First-principles data

(110)-oriented PtInGa surface (space group F-43m, no. 216), t_film = 6.5 Å by revPBE -> density of states N(E) averaged over approximately EF ± 0.2 eV 0.596 states/eV per atom
TiC (space group P63/mmc) by rVV10 -> density of states N(E) averaged over approximately EF ± 0.2 eV 0.127 states/eV per atom
Ru2ZnSi (space group P4/mmm) by GGA-PBEsol -> density of states N(E) averaged over approximately EF ± 0.2 eV 0.882 states/eV per atom, mean carrier speed at the Fermi energy 3.898 10⁵ m/s
Ti2Cu (space group I4/mmm), (001) surface, 10.6 Å film by GGA-PBEsol -> density of states N(E) averaged over approximately EF ± 0.2 eV 1.765 states/eV per atom
CuO (space group P42/mmc), (101) surface, 10.1 Å film by GGA-PBEsol -> density of states N(E) averaged over approximately EF ± 0.2 eV 0.597 states/eV per atom
anatase IrO2 (space group I41/amd), (110) surface, 8.2 Å film by r2SCAN+D3(BJ) -> density of states N(E) averaged over approximately EF ± 0.2 eV 0.572 states/eV per atom
(010)-oriented WMo surface (space group Cmmm, no. 65), t_film = 6.7 Å by GGA-PBE (remark: doubtful) -> density of states N(E) averaged over approximately EF ± 0.2 eV 1.082 states/eV per atom
ε-FeSi-type NiSi by GGA-PBEsol -> density of states N(E) averaged over approximately EF ± 0.2 eV 0.341 states/eV per atom
WAlN2 (space group P3m1, no. 156) by AM05 -> density of states N(E) averaged over approximately EF ± 0.2 eV 0.666 states/eV per atom, mean carrier speed at the Fermi energy 2.461 10⁵ m/s
(11-20)-oriented Ge2SiC surface (space group R3m, no. 160), t_film = 8.8 Å by DFT-LDA -> density of states N(E) averaged over approximately EF ± 0.2 eV 0.309 states/eV per atom
MoNi, thin film exposing the (001) face, thickness ≈ 11 Å, indexed as {001} in the underlying tetragonal cell, Mn substituted for the outermost Mo by r²SCAN -> density of states N(E) averaged over approximately EF ± 0.2 eV 1.046 states/eV per atom, near-EF spin polarization -22.03 %, maximum local spin moment 4.093 Bohr magnetons
rock-salt VC (space group Fm-3m) by r2SCAN+rVV10 -> density of states N(E) averaged over approximately EF ± 0.2 eV 0.541 states/eV per atom, mean carrier speed at the Fermi energy 4.886 10⁵ m/s
(100)-oriented Lu2Pd2In surface (space group P4/mbm, no. 127), t_film = 7.6 Å by optB88-vdW (remark: doubtful: the k-mesh, or the interpolation on it, may be too coarse) -> density of states N(E) averaged over approximately EF ± 0.2 eV 0.672 states/eV per atom
(101)-oriented L10 MnGa surface (space group P4/mmm, no. 123), t_film = 8.7 Å by PBE+rVV10L -> density of states N(E) averaged over approximately EF ± 0.2 eV 0.681 states/eV per atom, near-EF spin polarization -29.13 %, maximum local spin moment 3.090 Bohr magnetons
TaWN2 (space group Imm2, no. 44) by GGA-PBE -> density of states N(E) averaged over approximately EF ± 0.2 eV 0.353 states/eV per atom, mean carrier speed at the Fermi energy 5.374 10⁵ m/s
(11-20)-oriented Mo2C surface (space group P-3m1, no. 164), t_film = 7.7 Å by GGA-PBEsol -> density of states N(E) averaged over approximately EF ± 0.2 eV 0.766 states/eV per atom